Cu₃In [Fm3̄m, cubic] was studied in PBEsol+SOC, where its formation enthalpy equals 0.03 eV/atom. Within HSE12s, BaCa₃O₄ [Cmmm, orthorhombic] (at p = 6 GPa) is found to have a calculated Eg of 4.48 eV. Within DFT (LDA), TiSiC₂ [P6₃mc, hexagonal] (shear strain of +2.4% between the [0001] and [112̄0] directions) is found to have a calculated Eg of 0.94 eV. Within DFT-PBEsol, Fe₂Ni₇ [P3̄1m, trigonal] is found to have a mean atomic volume of 10.6 Å^3/atom. Within DFT-r2SCAN, Mg₄Cd₃Se₅Te₂ [R3m, rhombohedral] is found to have a density of states within about 0.4 eV of the Fermi energy of 0.076 states/eV per atom. NbCo₄Ti₅ [P4/mmm, tetragonal] was studied in DFT-HSE06 (remark: doubtful), where its calculated Eg equals 0.00 eV. CdGeAs₂ [P4̄m2, tetragonal] (in the ZnGeAs₂ lattice) was studied in rMGGAC, where its calculated Eg (direct) equals 0.260 eV. As measured, unstrained CdGeAs2 (chalcopyrite, I-42d) has a band gap of 0.55 eV. SbNO [I2₁2₁2₁, orthorhombic] ([001] axis strained uniaxially by -3%) was studied in DFT-PBEsol, where its reciprocal of the direction-averaged inverse hole effective mass equals 2.589 mₑ, its energy relative to the unstrained structure equals 0.723 meV per atom and its applied uniaxial stress (σ > 0 for tension) equals -0.381 GPa. PtZn [Pmmn] was studied in DFT-HSE06, where its formation enthalpy equals -0.55 eV/atom. Within AM05, Ta₂AuNiCu₂In₂ [P4̄m2, tetragonal] is found to have a density of states within about 0.2 eV of the Fermi energy of 0.548 states/eV per atom. CaLa₂O₄ [Fd3̄m, cubic] was studied in sX-LDA, where its calculated Eg (direct) equals 5.038 eV. Bi2TeO6 [Cmce] (at 9 GPa) was studied in SG4, where its mean atomic volume equals 12.5 Å^3/atom. Cu₃TeS₃F [R3m, rhombohedral] was studied in DFT-PBEsol, where its reciprocal of the direction-averaged inverse hole effective mass equals 0.636 mₑ. C10H6I2N2O4 [P-1] was studied in rVV10, where its mean atomic volume equals 13.1 Å^3/atom. Within DFT-HSE06, W₄Mo₃ [R3̄m, rhombohedral] (biaxially strained by +2.4% in the (0001) plane, cell otherwise fixed) is found to have a density of states within about 0.2 eV of the Fermi energy of 0.377 states/eV per atom, an energy relative to the unstrained structure of 38.72 meV per atom and an average in-plane stress (σxx + σyy)/2 (tensile > 0) of 15.50 GPa. Within DFT-PBEsol, ZnGeF₆ [P3̄1c, trigonal] is found to have a formation enthalpy of -2.40 eV/atom. LiRuO₃ [R3̄, rhombohedral] was studied in DFT-r2SCAN, where its unit-cell edge length a equals 5.164 angstrom, its lattice constant c equals 13.67 angstrom, its density equals 4.923 g/cm3 and its mean NN distance equals 1.963 angstrom. O1-NiO₂ [P3̄m1, trigonal] (shear strain of +1.12% between the [112̄0] and [11̄00] directions) was studied in rev-vdW-DF2 (remark: doubtful), where its reciprocal of the direction-averaged inverse hole effective mass equals 3.290 mₑ. Fe2Co2Pd5Au3 [Cm] was studied in DFT-PBEsol, where its average nearest-neighbor distance at the 12-coordinate Pd site equals 2.719 angstrom. Within DFT-HSE06, Sc₃CoGa₃Ge₂ [P6̄2m, hexagonal] is found to have a calculated Eg of 0.00 eV. Ga₂BPAs₂ [Imm2, orthorhombic] was studied in DFT-r2SCAN, where its mean atomic volume equals 18.6 Å^3/atom. Within DFT-PBEsol, CoNiCu₄Al₄ [Cm, monoclinic] ([001] axis strained uniaxially by -1%) is found to have a mean atomic volume of 12.8 Å^3/atom. Within DFT-r2SCAN, Mn2Ir [Fd-3m] is found to have a net spin moment of 0.84 Bohr magnetons per atom. Within MACE-MPA-0 (machine-learned potential), Sr2LuFeO6 [Fm-3m] (-2% biaxial strain in the (001) plane) (remark: not the ground state) is found to have an energy relative to the unstrained structure of 8.416 meV per atom and an average in-plane stress (σxx + σyy)/2 (tensile > 0) of -5.318 GPa.